Computed values

Crystal  Space group  Case  Theory  Remark  Result
bond-breaking step MoCl₅* → MoCl₄* + chlorine adatom on molybdenum (110) with a preadsorbed NH density of 10.7 nm⁻²  -  cell cross-section 1.12 nm^2  harmonic transition-state theory on optB88-vdW//rev-vdW-DF2  the same calculation in rev-vdW-DF2 missed its lab check on clean surfaces' barriers; the barrier may be too high, as the path starts above the reactants' lowest state; the layer rearranges into a higher form than its reference, and a lower one may exist; may be too fast, as any rise to the separated fragments isn't counted  log10 of the reaction probability per collision from the gas (300 °C, if the layer doesn't block it) 0.0
monoclinic HfO2  P21/c  Sn on Hf's site next to a vacancy of O, in its lowest form at each charge  HSE06  not checked against measurements  change in formation energy at a hydrostatic volume change of -1.5% (charge +2, Fermi level at the valence band top) -11 meV; change in formation energy at a hydrostatic volume change of +1.5% (charge +2, Fermi level at the valence band top) -19 meV; change in formation energy at -2% biaxial strain in the (001) plane (charge +2, Fermi level at the valence band top) -193 meV; change in formation energy at +2% biaxial strain in the (001) plane (charge +2, Fermi level at the valence band top) 1 meV; change in formation energy at -1% strain under uniaxial stress along [100] (charge +2, Fermi level at the valence band top) -44 meV; change in formation energy at +1% strain under uniaxial stress along [100] (charge +2, Fermi level at the valence band top) 37 meV
C₂H₄(ads) → CH₂CH(ads) + H(ads) on tetragonal MoSi₂(110) (Mo/Si termination)  -  -  r2SCAN+rVV10//rev-vdW-DF2  not checked against measurements  reaction energy (each species adsorbed separately) 0.38 eV
reaction IrH(PF3)4(g) + Al(C2H5)3(g) → IrAl(s) + 4 PF3(g) + 3 C2H4(g) + 2 H2(g)  -  -  rev-vdW-DF2  this method missed its lab check, putting depositions too far uphill  electronic reaction energy 2.80 eV; reaction free energy with each gas at 1 bar (200 °C) -2.59 eV; reaction free energy with each gas at 1 bar (300 °C) -3.56 eV; reaction free energy with each gas at 1 bar (400 °C) -4.52 eV
an O vacancy in a stack of monoclinic HfO2(010) between TiN(001) electrodes with 3.7 more O per nm²  -  7.0 Å from the electrode's outer plane at interface 1, in the monoclinic HfO2, at a site bonded to 4 Hf, 9.4×10¹³ per cm²  r2SCAN  one site in one model; includes a wider rearrangement of the stack; a lone defect's would differ; not checked against measurements  formation energy at the electrode's Fermi level (against O2 molecules) 6.22 eV; scavenging energy to move this site's O into the electrode (negative if favourable) (on an inner site of the electrode's N, which is pushed towards the interface or into it) 7.14 eV; scavenging energy to move this site's O into the electrode (negative if favourable) (in a vacancy of N that the electrode already has) 1.87 eV; energy to move this site's O to the nearer interface (negative if favourable) 3.90 eV
amorphous InGaZnO4 (cooled at 3 K/ps)  -  Ga atom (neighbours O at 1.78, 1.81, 1.86 and 2.00 Å; nearest metal Ga at 2.76 Å; 3.74 Å from the defect) at an O vacancy (charge +2; the missing O was bonded to 2 In, 1 Ga and 1 Zn; nearest metals Zn at 2.0 Å, In at 2.4 Å, Ga at 2.6 Å, In at 2.8 Å and Zn at 3.2 Å)  LAK ΔSCF on r2SCAN geometries  not checked against measurements; a learned potential made the glass; without the cell's charged background, about 0.2 eV higher per unit of positive charge  core-level Ga 2p binding-energy shift (relative to its element's mean in the defect-free film) 0.37 eV
reaction [Ga(H₂O)₆]³⁺ + CHN₄⁻ ⇌ [Ga(CHN₄)(H₂O)₅]²⁺ + H₂O in aqueous solution  -  ligand, in any protonation state: tetrazolate  ωB97M-V/C-PCM//B3LYP-D4 with no outer waters  the same calculation in ωB97M-V/SMD missed its lab check  log10 of the binding constant at 25 °C 14.5
clean GaN(101̄0)  -  etch step *Ga + *NH2 + HCl(g) → *Ga-Cl + NH3(g) (HCl turning NH2 into NH3; once the site has reacted with 2 HCl), supercell cross-section 0.99 nm²  r2SCAN+rVV10  -  zero-point correction to the reaction energy (from the separated reactants to the separated products) 0.03 eV
thermal ALD of CoSi2 on Si-terminated CoSi2(111) from CoCl2, then SiH3Cl  -  doses: 10 Pa for 2 s then 100 Pa for 10 s, with 5 s purges  a mean-field microkinetic model on RPBE//rev-vdW-DF2 (worse than guessing on published processes)  this model missed its lab check; growth from the precursor alone may be false; some by-products' volatility is assumed; saturation is unsure, as dense layers rebuild the surface; no growth of CoSi2; that may be false, as this functional puts deposition too far uphill; not yet steady  net Co growth per cycle (100 °C) 0.00 atoms/nm²; net Si growth per cycle (100 °C) 0.00 atoms/nm²
4H-SiC  P63mc  Zr on C's site, 4H polytype, quasi-cubic (k) C site, charge +1, 1 unpaired electron, Zr relaxed off the site, no free-carrier scattering, 1e20 defects/cm³  HSE06 (partly with r2SCAN force constants) + T-matrix and Boltzmann transport  the same calculation in r2SCAN missed its lab check on dopants that give free carriers; leaves out scattering by the defect's spin or reorientation; from a small supercell, whose images affect the defect strongly  mean phonon-defect scattering rate from the mass change alone (2 THz) 0.69 ns⁻¹; mean phonon-defect scattering rate from the mass change alone (3 THz) 4.8 ns⁻¹; mean phonon-defect scattering rate from the mass change alone (4 THz) 26 ns⁻¹; mean phonon-defect scattering rate from the mass change alone (6 THz) 340 ns⁻¹; mean phonon-defect scattering rate from the mass change alone (8 THz) 96 ns⁻¹; mean phonon-defect scattering rate from the mass change alone (12 THz) 70 ns⁻¹
Ge-for-In substitution in a freestanding monolayer of InSe  -  -  HSE06  such values missed their lab check  transition level above valence band (+1/0) 1.68 eV; transition level below conduction band (+1/0) 0.59 eV; transition level relative to the vacuum level (+1/0) -4.76 eV; transition level above valence band (0/-1) 2.12 eV; transition level below conduction band (0/-1) 0.15 eV; transition level relative to the vacuum level (0/-1) -4.32 eV
the reaction BOC(CH3)(CHC(CH3)(O))* → acac* + B* on Ni(111)  -  acac: acetylacetonate  harmonic transition-state theory on optB88-vdW//rev-vdW-DF2  the same calculation in rev-vdW-DF2 missed its lab check on barriers  log10 of the forward rate constant in s⁻¹ (200 °C) -5.1; log10 of the forward rate constant in s⁻¹ (300 °C) -1.8; log10 of the forward rate constant in s⁻¹ (400 °C) 0.4; log10 of the backward rate constant in s⁻¹ (300 °C, per site at unit coverages) 7.8